At the r2SCAN level, Al5NP3As [R3m] shows a CBM effective mass of 0.23 m0.
At the LDA level, CrFeCoPb [F-43m] shows a net magnetization of 0.76 μB per atom.
At the rVV10 level, ZrTi3S8 [R-3m] shows a Hill shear modulus of 16.62 GPa, a Hill Young's modulus EH of 43.71 GPa, a C11 of 131.2 GPa, a C12 of 28.85 GPa, a C13 of 12.26 GPa and a C33 of 42.19 GPa.
According to PBEsol, CsRbH2I4 [I422] has a directionally averaged hole effective mass (harmonic mean) of 0.823 m0, a Hill shear modulus of 4.49 GPa, a Hill Young's modulus EH of 11.63 GPa, a C11 of 16.42 GPa and a C12 of 9.22 GPa.
According to r²SCAN+rVV10, Y2In2GaN5 [R-3m] has an atomic volume of 12.7 Å^3/atom.
According to PBEsol+U, BaSr2NiSi2O8 [P-3m1] has a net magnetization of 0.14 μB per atom.
At the HSE06 level, K2HfNbO6 [Fm-3m] (remark: doubtful: it includes the strain energy of another functional's geometry) shows a formation energy of -2.58 eV/atom.
According to TM, Li2BeGeSe4 [I-4] has a directionally averaged hole effective mass (harmonic mean) of 0.476 m0.
According to r²SCAN+D3(BJ), Zr4P2SeS3 [Pm] has a crystal density of 4.717 g/cm3, an average nearest-neighbor distance of 2.588 angstrom, a lattice parameter a of 6.383 angstrom, a length of lattice vector b of 3.688 angstrom, a cell parameter along the c axis of 9.248 angstrom and a cell angle beta (conventional cell) of 103.3 °.
According to HSEsol, ScInW2N6 [Pm] (under biaxial strain of -1% in the (100) plane) has a computed Eg (direct) of 2.541 eV, a strain energy of 2.058 meV atom⁻¹ and a direction-averaged in-plane stress σip (positive for tension) of -2.373 GPa.
At the vdW-DF3-opt1 level, LiNiP [P4/nmm] (same cell size and shape as RhNiP) shows a near-Fermi-level density of states (DOS, window half-width ≈ 0.2 eV) of 0.670 states/eV per atom.
According to LDA, Ag2Pd2SnSb [P4mm] has an atomic volume of 18.0 Å^3/atom.
At the r²SCAN-L level, MgScAu2 [Fm-3m] shows a formation energy of -0.70 eV/atom.
At the r2SCAN level, BaAgSi3 [I4mm] shows a near-Fermi-level density of states (DOS, window half-width ≈ 0.2 eV) of 0.214 states/eV per atom, an intraband plasma frequency ωp (isotropic average) of 4.998 eV, an ab-plane unscreened plasma frequency of 5.906 eV, an intraband plasma frequency ωp (E ∥ c) of 2.274 eV, a directionally averaged resistivity–mean free path product of 20.29 10⁻¹⁶ Ω m² and an ab-plane ρ × λ of 15.11 10⁻¹⁶ Ω m².
According to r2SCAN, Mg5SSe4 [I4/mmm] has a computed Eg (direct) of 2.757 eV.
According to PBEsol, cadmium orthosilicate [I-42d] (same cell size and shape as Zn2SiO4) has an average nearest-neighbor distance of 1.745 angstrom and an average nearest-neighbor distance at the 4-coordinate Cd site of 2.089 angstrom.
At the PBEsol+D3 level, SnSTe [I212121] (-3% uniaxial strain along [100], other dimensions held) (remark: doubtful: it relaxed to a cell whose proportions differ from the given one's by over 8%) shows a strain energy of 4.198 meV atom⁻¹ and a uniaxial stress (tension positive) of -1.443 GPa.
According to PBEsol, MgAs2 [I4122] has a CBM effective mass of 0.12 m0.
At the SevenNet-0 (machine-learned potential) level, PdAlO2 [R-3m] shows a Hill shear modulus of 78.30 GPa, a Hill Young's modulus EH of 207.9 GPa, a C11 of 306.3 GPa, a C12 of 133.5 GPa, a C13 of 105.5 GPa and a C33 of 553.0 GPa.
At the MGGAC level, InAl5P6 [P3m1] shows a directionally averaged hole effective mass (harmonic mean) of 0.459 m0.
According to PBEsol, Mg6SnO8 [Fm-3m] has a CBM effective mass of 0.34 m0.
At the DD-RSH-CAM level, Mg3HgTe4 [P-43m] ([001] axis strained uniaxially by +1.5%) shows a computed Eg (direct) of 2.292 eV.
At the PBEsol level, ZrRh2Pd [P4/mmm] shows a θD from the mean sound velocity of 426.0 K.
According to r2SCAN, CsHF [C2/m] (+1.5% axial strain along [100] at fixed cross-section) has a computed Eg (direct) of 6.221 eV.
According to r2SCAN, Zr4InAl [P-6m2] has an atomic volume of 21.5 Å^3/atom.
According to HSE06, SrGa2B2O7 [R32] has a computed Eg (direct) of 5.746 eV.
According to rSCAN, BaPdAs [P-6m2] has a formation energy of -1.03 eV/atom.
According to GLLB-SC, Mg2BeP2 [P3m1] has a computed band gap of 1.98 eV.
According to r2SCAN, strontium aluminum niobate [Fm-3m] ([110] axis strained uniaxially by +1.6%) has a crystal density of 5.453 g/cm3, an average nearest-neighbor distance of 2.088 angstrom, a shortest bond length from Sr to its first coordination sphere of 2.747 angstrom, a longest Sr–X distance (X = first-shell neighbor) of 2.798 angstrom and a mean transverse normal strain of -0.357 %.
According to Hartree-Fock, Ba5SrS2Se4 [C2/m] (remark: doubtful: it includes the strain energy of another functional's geometry) has a Ba3SSe2–Sr3SSe2 mixing energy (P-3m1 endmembers as reference) of 8.506 meV atom⁻¹.
According to r2SCAN, Pt2Co5NiGe4 [Fmm2] has a near-Fermi-level density of states (DOS, window half-width ≈ 0.4 eV) of 0.515 states/eV per atom, a degree of spin polarisation around EF of -49.32 % and a maximum spin magnetic moment on a single atom of 1.624 Bohr magnetons.
According to PBEsol, Hg2SeTe [P3m1] (+2.25% uniaxial strain along [1-100], other dimensions held) has a softest optical mode frequency at q = 0 (negative if unstable) of 18.12 cm-1.